PBEsol on r2SCAN geometries run on initially bare TiN(100), then modified (N replaced by 3 F: 1.4 per nm²), recoil ejection of TiF2 from the surface, kick along the outward normal to the group TiF2 as a whole with ligands that it shared with its neighbours, which has 4 Ti-N and 4 F-Ti bonds to the surface and whose Ti lies 1.79 Å below the highest atom, 0.71 nm² cell at 0 K (remark: not checked against measurements) finished: unrelaxed binding energy of TiF2 (cost of removal as a neutral unit, all atoms fixed) = 9.70 eV
RPBE on r2SCAN geometries run on α-cristobalite SiO2(101) with 4.9 single silanols per nm², then modified (added HF: 0.6 per nm²), recoil ejection of SiF from the surface, kick along the outward normal to the group SiF as a whole, which has 3 Si-O bonds to the surface and whose Si lies 3.13 Å below the highest atom, 1.63 nm² cell at 0 K (remark: not checked against measurements) finished: unrelaxed binding energy of SiF (cost of removal as a neutral unit, all atoms fixed) = 14.77 eV
r2SCAN+rVV10 on r2SCAN geometries run on initially bare Al(100), then modified (added F: 0.8 per nm²), recoil ejection of AlF from the surface, kick along the outward normal to the group AlF as a whole with ligands that it shared with its neighbours, which has 8 Al-Al and 1 F-Al bonds to the surface and whose Al lies 1.16 Å below the highest atom, 1.27 nm² cell at 0 K (remark: the same calculation in r2SCAN missed its lab check on differences between elements' cohesive energies) finished: unrelaxed binding energy of AlF (cost of removal as a neutral unit, all atoms fixed) = 3.02 eV
r2SCAN+rVV10 on r2SCAN geometries run on H/Si(111) (initially one H atop each surface Si) with 3.5 × 10¹⁴ cm⁻² of added HCl, recoil ejection of SiH3 from the surface, recoil group: whole SiH3, direction: outward normal, surface attachment: 1 Si-Si bond, depth of group's Si below highest atom: 0.89 Å, cell: 1.15 nm², temperature: 0 K (remark: the same calculation in r2SCAN missed its lab check on differences between elements' cohesive energies) finished: unrelaxed binding energy of SiH3 (cost of removal as a neutral unit, all atoms fixed) = 3.19 eV
HSE06 on r2SCAN geometries run on 2×1 reconstructed Si0.5Ge0.5(100) surface, each dimer atom bearing one H, with Cl substituted for H at a density of 6.5 per square nanometre, recoil ejection of GeCl from the surface, outward-normal kick to the whole GeCl group, 2 Ge-Ge and 1 Ge-Si bonds to the surface, Ge 2.05 Å below the highest atom, 1.22 nm² cell, 0 K (remark: not checked against measurements) finished: unrelaxed binding energy of GeCl (cost of removal as a neutral unit, all atoms fixed) = 5.11 eV
r2SCAN+rVV10 on r2SCAN geometries run on hydroxylated monoclinic HfO2(001), with 7.6 bridging OH per nm², then modified (OH replaced by Br: 0.9 per nm²), recoil ejection of Br from the surface, kick along the outward normal to the Br atom, which has 1 Br-Hf bond to the surface and is outermost, 1.06 nm² cell at 0 K (remark: not checked against measurements) finished: E_removal (neutral Br to infinite separation, unrelaxed) = 5.34 eV
PBEsol on r2SCAN geometries run on originally bare monoclinic ZrO2(-111) on which O has been replaced by 2 F at 10.5 per nm², recoil ejection of ZrF from the surface, kick along the outward surface normal applied to ZrF as a unit, bridging ligands included, 3 Zr-O, 4 Zr-F and 1 F-Zr surface bonds, Zr 4.33 Å beneath the topmost atom, 1.33 nm² supercell, T = 0 K (remark: not checked against measurements) finished: unrelaxed binding energy of ZrF (cost of removal as a neutral unit, all atoms fixed) = 21.43 eV
r2SCAN+rVV10 on r2SCAN geometries run on HF-modified (3.6 nm⁻²) reconstructed a-Al2O3 surface with OH, recoil ejection of AlF from the surface, outward kick normal to the surface on all of AlF including shared ligands, 5 Al-O and 1 F-Al bonds to the surface, Al 3.63 Å below the highest atom, A = 1.11 nm², T = 0 K (remark: not checked against measurements; a learned potential made the glass) finished: unrelaxed binding energy of AlF (cost of removal as a neutral unit, all atoms fixed) = 14.30 eV
RPBE on r2SCAN geometries run on initially bare Ge(100), with buckled dimers (p(2×2)), then modified (added Cl: 12.5 per nm²), recoil ejection of GeCl2 from the surface, kick along the outward normal to the group GeCl2 as a whole, which has 2 Ge-Ge bonds to the surface and whose Ge lies 1.46 Å below the highest atom, 1.28 nm² cell at 0 K (remark: the same calculation in r2SCAN missed its lab check on differences between elements' cohesive energies) finished: unrelaxed binding energy of GeCl2 (cost of removal as a neutral unit, all atoms fixed) = 1.30 eV
RPBE on r2SCAN geometries run on GaN(0001), with H on three in four of the top Ga atoms, recoil ejection of GaH from the surface, kick along the outward normal to the group GaH as a whole, which has 3 Ga-N bonds to the surface and whose Ga lies 1.55 Å below the highest atom, 1.05 nm² cell at 0 K (remark: not checked against measurements) finished: unrelaxed binding energy of GaH (cost of removal as a neutral unit, all atoms fixed) = 6.31 eV
RPBE on r2SCAN geometries run on bare bixbyite In2O3(111), recoil ejection of In from the surface, In recoil at polar 25° from the outward normal, random open azimuth, In 0.87 Å below the topmost atom with 5 bonds to surface O atoms, 1.78 nm² slab cell, 0 K (remark: not checked against measurements) finished: E_removal (neutral In to infinite separation, unrelaxed) = 10.14 eV
RPBE on r2SCAN geometries run on molybdenum (100) (clean starting surface, added nitrogen coverage 7.6 nm⁻²), recoil ejection of Mo from the surface, outward kick perpendicular to the surface on the Mo atom (9 Mo-Mo plus 4 Mo-N surface bonds, 0.35 Å below the top atom), 0.79 nm² supercell at 0 K (remark: the same calculation in r2SCAN missed its lab check on differences between elements' cohesive energies) finished: E_removal (neutral Mo to infinite separation, unrelaxed) = 7.12 eV